First-principles data

Compound	Space group	lab value	Method	Result
KNa7Se4	P-43m	-	GGA-PBEsol	shear modulus (Hill average) 12.37 GPa; Young's modulus (Hill average) 31.62 GPa; highest zone-centre vibration of the computed cell 207.8 cm⁻¹; energy of mixing from Na2Se and K2Se in the Fm-3m structure 19.80 meV/atom; Poisson's ratio (Hill average) 0.278; longitudinal speed of sound in a polycrystal 3.921 km/s
Ba2ZnIn3	Cm	-	PET-MAD-S 1.6 (machine-learned potential)	shear modulus (Hill average) 23.14 GPa; Young's modulus (Hill average) 55.84 GPa; Poisson's ratio (Hill average) 0.206; longitudinal speed of sound in a polycrystal 3.175 km/s; transverse speed of sound in a polycrystal 1.931 km/s; elastic Debye temperature 203.2 K
GeSn2Si	No. 8	-	MACE-MPA-0 (machine-learned potential)	shear modulus (Hill average) 15.05 GPa; Young's modulus (Hill average) 40.99 GPa; highest zone-centre vibration of the computed cell 306.7 cm⁻¹; energy of mixing from GeSi3 and GeSn3 in the Cmme structure 73.04 meV/atom; Poisson's ratio (Hill average) 0.361; Vickers hardness (empirical estimate) 2.273 GPa
BaIn2O4	P21/m	-	HSE	shear modulus (Hill average) 43.49 GPa; Young's modulus (Hill average) 115.3 GPa; Poisson's ratio (Hill average) 0.325; longitudinal speed of sound in a polycrystal 5.070 km/s; transverse speed of sound in a polycrystal 2.580 km/s; elastic Debye temperature 344.1 K
Sn7Se2Te5	No. 12	-	GGA-PBEsol	shear modulus (Hill average) 30.03 GPa; Young's modulus (Hill average) 74.62 GPa; Poisson's ratio (Hill average) 0.242; longitudinal speed of sound in a polycrystal 3.687 km/s; transverse speed of sound in a polycrystal 2.150 km/s; elastic Debye temperature 229.3 K
Zn3HgS2Te2	No. 160	-	GGA-PBEsol	shear modulus (Hill average) 20.69 GPa; Young's modulus (Hill average) 55.19 GPa; elastic constant C11 83.43 GPa; elastic constant C12 37.68 GPa; elastic constant C13 37.15 GPa; elastic constant C33 110.7 GPa
AlZnRh2	No. 123	-	MACE-MPA-0 (machine-learned potential)	shear modulus (Hill average) 92.80 GPa; Young's modulus (Hill average) 236.1 GPa; elastic constant C11 286.0 GPa; elastic constant C12 120.3 GPa; elastic constant C13 122.7 GPa; elastic constant C33 253.1 GPa
SnLi2SSe2	No. 44	-	PET-OMat-S (machine-learned potential)	shear modulus (Hill average) 13.34 GPa; Young's modulus (Hill average) 34.64 GPa; Poisson's ratio (Hill average) 0.298; longitudinal speed of sound in a polycrystal 3.594 km/s; transverse speed of sound in a polycrystal 1.928 km/s; elastic Debye temperature 219.6 K
Zn6Se5S	No. 157	-	PET-MAD-S 1.6 (machine-learned potential)	shear modulus (Hill average) 29.33 GPa; Young's modulus (Hill average) 76.14 GPa; highest zone-centre vibration of the computed cell 290.0 cm⁻¹; energy of mixing from ZnS and ZnSe in the P63mc structure 3.989 meV/atom; Poisson's ratio (Hill average) 0.298; longitudinal speed of sound in a polycrystal 4.470 km/s
Zn3SeTe2	No. 44	-	Stillinger-Weber (force field)	shear modulus (Hill average) 28.25 GPa; Young's modulus (Hill average) 74.57 GPa; Poisson's ratio (Hill average) 0.320; longitudinal speed of sound in a polycrystal 4.385 km/s; transverse speed of sound in a polycrystal 2.256 km/s; elastic Debye temperature 252.5 K
AlGaIn2P4	No. 115	-	GGA-PBEsol	shear modulus (Hill average) 39.26 GPa; Young's modulus (Hill average) 100.4 GPa; elastic constant C11 136.3 GPa; elastic constant C12 32.64 GPa; elastic constant C13 58.14 GPa
Cu2CdGeS4 (copper cadmium germanium sulfide)	No. 121	-	r²SCAN	shear modulus (Hill average) 29.75 GPa; Young's modulus (Hill average) 79.10 GPa; elastic constant C11 104.9 GPa; elastic constant C12 68.59 GPa; elastic constant C13 63.90 GPa
Zn7S3Te4	No. 44	-	PET-OMat-S (machine-learned potential)	shear modulus (Hill average) 25.63 GPa; Young's modulus (Hill average) 65.55 GPa; Poisson's ratio (Hill average) 0.279; longitudinal speed of sound in a polycrystal 4.089 km/s; transverse speed of sound in a polycrystal 2.264 km/s; elastic Debye temperature 256.0 K
GaNbO4	P2/c	-	GGA-PBEsol	shear modulus (Hill average) 78.51 GPa; Young's modulus (Hill average) 208.8 GPa; energy relative to the C2/m structure 5.37 meV/atom; Poisson's ratio (Hill average) 0.330; longitudinal speed of sound in a polycrystal 7.225 km/s
TiSnS2Se2	No. 156	-	rVV10	shear modulus (Hill average) 18.14 GPa; Young's modulus (Hill average) 46.63 GPa; elastic constant C11 109.0 GPa; elastic constant C12 31.98 GPa; elastic constant C13 15.09 GPa; elastic constant C33 36.17 GPa
CuNa2RbO2	No. 139	-	GGA-PBEsol	shear modulus (Hill average) 8.38 GPa; Young's modulus (Hill average) 23.56 GPa; elastic constant C11 73.63 GPa; elastic constant C12 20.57 GPa; elastic constant C13 33.73 GPa
Pd2HfP2	No. 164	-	PET-OMat-S (machine-learned potential)	shear modulus (Hill average) 57.58 GPa; Young's modulus (Hill average) 153.2 GPa; elastic constant C11 230.9 GPa; elastic constant C12 116.9 GPa; elastic constant C13 113.2 GPa; elastic constant C33 207.9 GPa
Na2ThAu2Te4	C2/m	-	GGA-PBEsol	shear modulus (Hill average) 9.85 GPa; Young's modulus (Hill average) 25.52 GPa; Poisson's ratio (Hill average) 0.295; longitudinal speed of sound in a polycrystal 2.139 km/s; transverse speed of sound in a polycrystal 1.153 km/s; elastic Debye temperature 124.1 K
galena (lead sulfide)	-	shear modulus = 33 GPa (cubic, polycrystal, 293 K, isotropic average from single-crystal data), Young's modulus = 84 GPa (cubic, polycrystal, 293 K), C11 = 127 GPa (rock salt, 300 K), C12 = 29.8 GPa (cubic), C44 = 25 GPa (single crystal)	GGA-PBEsol	shear modulus (Hill average) 32.08 GPa; Young's modulus (Hill average) 81.54 GPa; elastic constant C11 144.6 GPa; elastic constant C12 16.74 GPa; elastic constant C44 19.44 GPa; highest zone-centre vibration of the computed cell 121.2 cm⁻¹
MnCu2SbS4	No. 121	-	MACE-MPA-0 (machine-learned potential)	shear modulus (Hill average) 3.62 GPa; Young's modulus (Hill average) 10.64 GPa; elastic constant C11 71.10 GPa; elastic constant C12 56.28 GPa; elastic constant C13 52.06 GPa; elastic constant C33 61.95 GPa
WGaBiO6	No. 149	-	PET-OMat-S (machine-learned potential)	shear modulus (Hill average) 59.52 GPa; Young's modulus (Hill average) 155.7 GPa; elastic constant C11 251.7 GPa; elastic constant C12 116.9 GPa; elastic constant C13 90.06 GPa; elastic constant C33 160.2 GPa
Pt3PdFe4	No. 139	-	PET-OMat-S (machine-learned potential)	shear modulus (Hill average) 85.34 GPa; Young's modulus (Hill average) 222.2 GPa; elastic constant C11 324.1 GPa; elastic constant C12 64.77 GPa; elastic constant C13 153.7 GPa; elastic constant C33 298.7 GPa
YLiSTe	No. 156	-	MACE-MPA-0 (machine-learned potential)	shear modulus (Hill average) 17.40 GPa; Young's modulus (Hill average) 45.10 GPa; elastic constant C11 76.94 GPa; elastic constant C12 24.82 GPa; elastic constant C13 19.96 GPa; elastic constant C33 53.77 GPa
Ag3Pt	No. 194	-	PET-OMAD-S (machine-learned potential)	shear modulus (Hill average) 47.62 GPa; Young's modulus (Hill average) 128.5 GPa; elastic constant C11 204.2 GPa; elastic constant C12 120.5 GPa; elastic constant C13 95.29 GPa; elastic constant C33 245.8 GPa
PdAg	Pmmn	-	PET-OMAD-S (machine-learned potential)	shear modulus (Hill average) 48.07 GPa; Young's modulus (Hill average) 130.3 GPa; Poisson's ratio (Hill average) 0.355; longitudinal speed of sound in a polycrystal 4.321 km/s; transverse speed of sound in a polycrystal 2.046 km/s; elastic Debye temperature 274.9 K
Al2La6CO	No. 225	-	PET-OMAD-S (machine-learned potential)	shear modulus (Hill average) 26.76 GPa; Young's modulus (Hill average) 69.92 GPa; highest zone-centre vibration of the computed cell 350.8 cm⁻¹; Poisson's ratio (Hill average) 0.306; longitudinal speed of sound in a polycrystal 4.068 km/s; transverse speed of sound in a polycrystal 2.150 km/s
PtCa2H4	No. 139	-	GGA-PBEsol	shear modulus (Hill average) 38.52 GPa; Young's modulus (Hill average) 94.95 GPa; elastic constant C11 108.2 GPa; elastic constant C12 31.43 GPa; elastic constant C13 32.96 GPa
PdPt4Ag4	I4/mmm	-	EAM (force field)	shear modulus (Hill average) 56.21 GPa; Young's modulus (Hill average) 154.4 GPa; elastic constant C11 289.5 GPa; elastic constant C12 138.9 GPa; elastic constant C13 180.8 GPa; elastic constant C33 256.5 GPa
Zn4S3Te	No. 121	-	MACE-MPA-0+D3(BJ) (machine-learned potential)	shear modulus (Hill average) 26.96 GPa; Young's modulus (Hill average) 71.47 GPa; elastic constant C11 89.39 GPa; elastic constant C12 57.10 GPa; elastic constant C13 59.03 GPa; elastic constant C33 85.69 GPa
SnLu2CaO6	No. 146	-	SevenNet-0 (machine-learned potential)	shear modulus (Hill average) 60.47 GPa; Young's modulus (Hill average) 158.0 GPa; elastic constant C11 235.3 GPa; elastic constant C12 117.0 GPa; elastic constant C13 88.32 GPa; elastic constant C33 183.3 GPa
Al4InAuY	No. 123	-	SevenNet-l3i5 (machine-learned potential)	shear modulus (Hill average) 21.70 GPa; Young's modulus (Hill average) 59.62 GPa; elastic constant C11 121.1 GPa; elastic constant C12 58.65 GPa; elastic constant C13 62.33 GPa; elastic constant C33 100.4 GPa
MgCaGe	No. 216	-	PET-OMAD-S (machine-learned potential)	shear modulus (Hill average) 26.64 GPa; Young's modulus (Hill average) 66.93 GPa; elastic constant C11 93.30 GPa; elastic constant C12 21.96 GPa; elastic constant C44 21.88 GPa; Poisson's ratio (Hill average) 0.256